At the HSE level, the Al–B complex (Al_Ga–B_Ga) in hexagonal gallium nitride (charge +1, spin 1/2, about Cs symmetry, nucleus: N with 4 Ga at 1.95 Å, 2.98 Å from the atom with the most spin, mean of 2 alike) shows a net p-electron spin within the atom's projector augmented-wave sphere of 0.030 electrons.

According to HSE, the Ge–Si complex (Ge_Al–Si_Al) in sapphire (alumina) (charge +1, spin 1/2, about C1 symmetry, nucleus: O with 3 Al at 1.85 to 1.98 Å and 1 Ge at 1.95 Å, 1.95 Å from the atom with the most spin) (remark: this charge is never the stable one) has a net p-electron spin within the atom's projector augmented-wave sphere of 0.100 electrons.

According to HSE, Zr-site vanadium in monoclinic zirconia (P2_1/c) (charge 0, spin 1/2, about C1 symmetry, nucleus: O with 3 Zr at 2.07 to 2.17 Å, 2.69 Å from the atom with the most spin) has a net p-electron spin within the atom's projector augmented-wave sphere of 0.004 electrons.

According to HSE, the Al–La complex (Al_Hf–La_Hf) in ordered Hf0.5Zr0.5O2 (Pc) (polar orthorhombic phase, Hf and Zr in alternate (001) planes, charge -1, spin 1/2, about C1 symmetry, nucleus: O with 2 Hf at 2.05 to 2.13 Å and 1 Zr at 2.17 Å, 4.86 Å from the atom with the most spin) (remark: this charge is never the stable one) has a net p-electron spin within the atom's projector augmented-wave sphere of 0.016 electrons.

At the HSE level, the O–Si complex (O_N–Si_Al) in wurtzite aluminum nitride (P6_3mc) (charge +1, spin 1/2, about Cs symmetry, nucleus: N with 1 Si at 1.78 Å and 3 Al at 1.91 to 1.95 Å, 1.78 Å from the atom with the most spin) (remark: this charge is never the stable one) shows a net p-electron spin within the atom's projector augmented-wave sphere of 0.043 electrons.

At the HSE level, the Al–Cu complex (Al_Hf–Cu_i) in m-hafnium oxide (charge +1, spin 1/2, about C1 symmetry, nucleus: O with 1 Cu at 1.95 Å and 3 Hf at 2.14 to 2.23 Å, 1.95 Å from the atom with the most spin) shows a net p-electron spin within the atom's projector augmented-wave sphere of 0.070 electrons.

According to HSE, the Al–vacancy complex (Al_Si–Va_O) in zircon-type ZrSiO4 (charge +2, spin 1/2, about C1 symmetry, nucleus: O with 1 Si at 1.62 Å and 2 Zr at 2.14 to 2.28 Å, 2.61 Å from the atom with the most spin) has a net p-electron spin within the atom's projector augmented-wave sphere of 0.026 electrons.

According to HSE, the Al–Ca complex (Al_Ga–Ca_Ga) in beta-gallium oxide (charge 0, spin 1/2, on the Ga site with 6 O at a mean 2.00 Å and the Ga site with 6 O at a mean 2.00 Å, about C1 symmetry, nucleus: O with 1 Ga at 1.92 Å, 1 Al at 1.96 Å and 1 Ca at 2.32 Å, with the most spin) has a net p-electron spin within the atom's projector augmented-wave sphere of 0.667 electrons.

According to HSE, B on Si's site next to F on O's site in Si2N2O (Cmc21) (charge -1, spin 1/2, about C1 symmetry, nucleus: O with 2 Si at 1.61 to 1.63 Å, 4.08 Å from the atom with the most spin) (remark: this charge is never the stable one) has a net p-electron spin within the atom's projector augmented-wave sphere of 0.002 electrons.

According to HSE, B on Mg's site next to Ti on Mg's site in MgO (Fm-3m) (charge 0, spin 3/2, about C1 symmetry, nucleus: O with 1 B at 1.54 Å and 5 Mg at 2.08 to 2.37 Å, 3.49 Å from the atom with the most spin) (remark: a state with opposed spins is lower; the ground state is unsure) has a net p-electron spin within the atom's projector augmented-wave sphere of 0.020 electrons.

According to HSE, Si-site Ir (Ir_Si) in β-silicon nitride (P6_3/m) (charge -1, spin 1, about Cs symmetry, nucleus: N with 2 Si at 1.66 Å and 1 Ir at 2.03 Å, 2.03 Å from the atom with the most spin, mean of 2 alike) (remark: the ground state is unsure) has a net p-electron spin within the atom's projector augmented-wave sphere of 0.073 electrons.

At the HSE level, the Al–N complex (Al_B–N_B) in h-boron nitride (at the measured lattice, charge +1, spin 1/2, about C1 symmetry, nucleus: N with 1 N at 1.40 Å and 2 B at 1.47 to 1.52 Å, 1.4 Å from the atom with the most spin) shows a net p-electron spin within the atom's projector augmented-wave sphere of 0.049 electrons.